Computed values

| Compound | Symmetry | Case | Theory | Result |
|---|---|---|---|---|
| monoclinic CaCl4Mg | C2/m, No. 12 | Se_{Cl} defect (next to 1 Ca and 2 Mg), 1 of 24 replaced | PBE+D3(BJ) | calculated largest gap near E_F 3.254 eV; calculated E_LUMO − E_HOMO 0.580 eV |
| orthorhombic N2ScTi | Pmmn, No. 59 | - | PBE | density of states within about 0.4 eV of the Fermi energy 0.305 states/eV per atom |